Simulation summary

According to DFT (r2SCAN), ZrTa2TiSi2 in Cm has a mean distance d_avg of the 15 nearest atoms from the Ti site of 3.050 Å.